Relaxed structures from a DFT study of Si vacancy in WSi2 (I4/mmm)

They can include metastable forms and reference structures, such as a clean host or a free molecule. Learned potentials proposed many of the starting structures, and made any amorphous part.

A periodic cell (Si199W100), relaxed in r2SCAN:
299
Lattice="0 0 15.6073 0 -16.057 0 16.057 0 0" pbc="T T T"
W 3.209 -16.054 0
W 12.848 -16.054 0
W 6.426 -12.845 -0.001
W 9.631 -12.845 -0.001
W 3.209 -9.636 0
W 6.423 -9.634 -0.001
W 9.634 -9.634 -0.001
W 12.848 -9.636 0
W 0 -6.419 -0.001
W 3.211 -6.422 -0.001
W 6.422 -6.423 0
W 9.635 -6.423 0
W 12.846 -6.422 -0.001
W 0 -3.214 -0.001
W 3.211 -3.211 -0.001
W 6.422 -3.21 0
W 9.635 -3.21 0
W 12.846 -3.212 -0.001
W 6.423 0.001 -0.001
W 9.633 0.001 -0.001
Si 4.797 -14.441 1.295
Si 8.028 -14.448 1.292
Si 11.26 -14.441 1.294
Si 1.494 -14.339 1.341
Si 14.563 -14.339 1.342
Si 1.494 -11.351 1.341
Si 14.563 -11.351 1.341
Si 4.797 -11.249 1.295
Si 8.028 -11.242 1.292
Si 11.259 -11.249 1.295
Si 1.596 -8.048 1.295
Si 4.811 -8.034 1.292
Si 8.028 -8.032 1.291
Si 11.245 -8.034 1.292
Si 14.46 -8.048 1.295
Si 1.603 -4.817 1.292
Si 4.813 -4.817 1.291
Si 8.028 -4.817 1.291
Si 11.243 -4.817 1.291
Si 14.454 -4.817 1.292
Si 1.596 -1.585 1.295
Si 4.811 -1.6 1.292
Si 8.028 -1.602 1.291
Si 11.245 -1.6 1.292
Si 14.461 -1.586 1.295
Si 6.417 -16.05 2.61
Si 9.64 -16.05 2.61
Si 0 -15.992 2.618
Si 3.199 -16.044 2.601
Si 12.858 -16.044 2.601
Si 3.147 -12.845 2.617
Si 6.414 -12.845 2.61
Si 9.642 -12.845 2.61
Si 12.91 -12.845 2.618
Si 0 -9.698 2.617
Si 3.199 -9.646 2.601
Si 6.417 -9.64 2.61
Si 9.64 -9.64 2.61
Si 12.858 -9.646 2.601
Si 0 -6.431 2.61
Si 3.205 -6.428 2.61
Si 6.419 -6.426 2.61
Si 9.637 -6.426 2.61
Si 12.852 -6.428 2.61
Si 0 -3.203 2.61
Si 3.205 -3.205 2.61
Si 6.419 -3.208 2.61
Si 9.637 -3.208 2.61
Si 12.852 -3.205 2.61
W 1.648 -14.493 3.935
W 8.028 -14.451 3.901
W 14.409 -14.494 3.935
W 4.826 -14.447 3.9
W 11.23 -14.447 3.9
W 1.648 -11.197 3.935
W 4.826 -11.244 3.9
W 8.028 -11.239 3.901
W 11.23 -11.244 3.9
W 14.409 -11.197 3.935
W 1.601 -8.019 3.9
W 4.817 -8.028 3.9
W 8.028 -8.029 3.901
W 11.24 -8.028 3.9
W 14.456 -8.019 3.9
W 1.606 -4.817 3.901
W 4.816 -4.817 3.901
W 8.028 -4.817 3.9
W 11.241 -4.817 3.901
W 14.451 -4.817 3.901
W 1.601 -1.615 3.9
W 4.817 -1.605 3.9
W 8.028 -1.605 3.901
W 11.24 -1.605 3.9
W 14.456 -1.615 3.9
Si 0 -12.845 5.037
Si 6.417 -16.053 5.189
Si 9.639 -16.053 5.189
Si 0 -16.046 5.194
Si 3.193 -16.039 5.188
Si 12.863 -16.039 5.188
Si 3.2 -12.845 5.194
Si 6.419 -12.845 5.191
Si 9.638 -12.845 5.191
Si 12.856 -12.845 5.194
Si 3.193 -9.652 5.188
Si 12.863 -9.652 5.188
Si 0 -9.645 5.194
Si 6.417 -9.638 5.189
Si 9.639 -9.638 5.189
Si 0 -6.426 5.191
Si 3.207 -6.428 5.189
Si 6.421 -6.424 5.19
Si 9.636 -6.424 5.19
Si 12.849 -6.428 5.189
Si 0 -3.207 5.19
Si 3.207 -3.206 5.189
Si 6.421 -3.209 5.19
Si 9.636 -3.209 5.19
Si 12.849 -3.206 5.189
Si 8.028 -14.45 6.51
Si 1.591 -14.437 6.501
Si 4.812 -14.45 6.51
Si 11.245 -14.45 6.51
Si 14.465 -14.437 6.501
Si 1.591 -11.254 6.501
Si 14.465 -11.254 6.501
Si 4.812 -11.241 6.51
Si 8.028 -11.24 6.51
Si 11.245 -11.241 6.51
Si 1.604 -8.033 6.51
Si 4.813 -8.032 6.509
Si 8.028 -8.03 6.51
Si 11.243 -8.032 6.509
Si 14.452 -8.033 6.51
Si 1.605 -4.817 6.51
Si 4.814 -4.817 6.51
Si 8.028 -4.817 6.511
Si 11.242 -4.817 6.51
Si 14.452 -4.817 6.51
Si 1.604 -1.6 6.51
Si 4.813 -1.602 6.509
Si 8.028 -1.603 6.51
Si 11.243 -1.602 6.509
Si 14.452 -1.6 6.51
W 0 -12.845 7.792
W 3.218 -12.845 7.812
W 6.425 -12.845 7.804
W 9.632 -12.845 7.804
W 12.839 -12.845 7.812
W 0 -9.627 7.812
W 3.216 -9.629 7.807
W 6.424 -9.633 7.803
W 9.633 -9.633 7.803
W 12.841 -9.629 7.807
W 0 -6.42 7.804
W 3.212 -6.421 7.803
W 6.423 -6.422 7.803
W 9.634 -6.422 7.803
W 12.844 -6.421 7.803
W 0 -3.213 7.804
W 3.212 -3.213 7.803
W 6.423 -3.211 7.803
W 9.634 -3.211 7.803
W 12.844 -3.213 7.803
W 0 -0.006 7.812
W 3.216 -0.005 7.807
W 6.424 -0.001 7.803
W 9.632 -0.001 7.803
W 12.841 -0.004 7.807
Si 1.605 -14.451 9.088
Si 4.815 -14.45 9.093
Si 8.028 -14.451 9.093
Si 11.242 -14.45 9.093
Si 14.451 -14.451 9.088
Si 1.605 -11.24 9.088
Si 4.815 -11.24 9.093
Si 8.028 -11.24 9.093
Si 11.242 -11.24 9.093
Si 14.451 -11.24 9.088
Si 1.605 -8.03 9.093
Si 4.815 -8.03 9.093
Si 8.028 -8.029 9.093
Si 11.242 -8.03 9.093
Si 14.452 -8.03 9.093
Si 1.605 -4.817 9.093
Si 4.816 -4.817 9.093
Si 8.028 -4.817 9.093
Si 11.24 -4.817 9.093
Si 14.451 -4.817 9.093
Si 1.605 -1.603 9.093
Si 4.815 -1.603 9.093
Si 8.028 -1.605 9.093
Si 11.242 -1.603 9.093
Si 14.452 -1.603 9.093
Si 0 -12.845 10.408
Si 3.211 -12.845 10.413
Si 6.422 -12.845 10.414
Si 9.635 -12.845 10.414
Si 12.846 -12.845 10.413
Si 0 -9.634 10.413
Si 3.21 -9.635 10.413
Si 6.422 -9.634 10.414
Si 9.635 -9.634 10.414
Si 12.846 -9.635 10.413
Si 0 -6.423 10.414
Si 3.211 -6.423 10.414
Si 6.422 -6.423 10.415
Si 9.634 -6.423 10.415
Si 12.846 -6.423 10.414
Si 0 -3.21 10.414
Si 3.211 -3.21 10.414
Si 6.422 -3.211 10.415
Si 9.634 -3.211 10.415
Si 12.846 -3.21 10.414
Si 0 0.001 10.413
Si 3.21 0.001 10.413
Si 6.422 0.001 10.414
Si 9.635 0.001 10.414
Si 12.846 0.001 10.413
W 1.609 -14.454 11.698
W 4.82 -14.452 11.704
W 8.028 -14.451 11.705
W 11.236 -14.452 11.704
W 14.448 -14.454 11.698
W 1.609 -11.236 11.698
W 4.82 -11.238 11.704
W 8.028 -11.239 11.705
W 11.236 -11.238 11.705
W 14.448 -11.236 11.698
W 1.607 -8.025 11.704
W 4.818 -8.027 11.705
W 8.028 -8.028 11.706
W 11.239 -8.027 11.705
W 14.45 -8.025 11.705
W 1.606 -4.817 11.705
W 4.817 -4.817 11.706
W 8.028 -4.817 11.706
W 11.239 -4.817 11.706
W 14.45 -4.817 11.705
W 1.607 -1.609 11.704
W 4.818 -1.607 11.705
W 8.028 -1.606 11.706
W 11.239 -1.607 11.705
W 14.45 -1.609 11.704
Si 0 -16.051 12.997
Si 3.208 -16.054 12.998
Si 6.421 -16.055 12.998
Si 9.636 -16.055 12.998
Si 12.848 -16.054 12.998
Si 0 -12.845 12.991
Si 3.205 -12.845 12.997
Si 6.421 -12.845 12.998
Si 9.636 -12.845 12.998
Si 12.851 -12.845 12.997
Si 0 -9.64 12.997
Si 3.208 -9.636 12.998
Si 6.421 -9.635 12.998
Si 9.636 -9.635 12.998
Si 12.848 -9.637 12.998
Si 0 -6.424 12.998
Si 3.21 -6.424 12.998
Si 6.42 -6.425 12.998
Si 9.636 -6.424 12.998
Si 12.847 -6.424 12.998
Si 0 -3.209 12.998
Si 3.21 -3.209 12.998
Si 6.42 -3.209 12.998
Si 9.636 -3.209 12.998
Si 12.847 -3.209 12.998
Si 1.61 -14.455 14.323
Si 14.447 -14.455 14.324
Si 4.812 -14.448 14.32
Si 8.028 -14.449 14.318
Si 11.245 -14.448 14.32
Si 1.61 -11.235 14.323
Si 4.812 -11.243 14.32
Si 8.028 -11.242 14.318
Si 11.245 -11.243 14.32
Si 14.447 -11.235 14.324
Si 1.602 -8.033 14.32
Si 4.808 -8.037 14.321
Si 8.028 -8.031 14.319
Si 11.249 -8.037 14.321
Si 14.454 -8.033 14.32
Si 1.603 -4.817 14.318
Si 4.814 -4.817 14.319
Si 8.028 -4.817 14.318
Si 11.243 -4.817 14.319
Si 14.453 -4.817 14.318
Si 1.602 -1.6 14.32
Si 4.808 -1.596 14.321
Si 8.028 -1.602 14.319
Si 11.249 -1.596 14.321
Si 14.454 -1.6 14.32
W 0 -12.845 15.523
W 3.221 -12.845 15.599
W 12.836 -12.845 15.599
W 0 -9.624 15.599
W 0 -0.009 15.599
